Calculated properties

Within HSE06, tetragonal GeSn$_{2}$Zn$_{3}$O$_{6}$ in P4mm (remark: doubtful: it includes the strain energy of another functional's geometry) is found to have an E$_{f}$ of -1.12 eV/atom.

CaSn4Se5 in R-3m was studied in HSE06, where its calculated energy band gap equals 0.25 eV.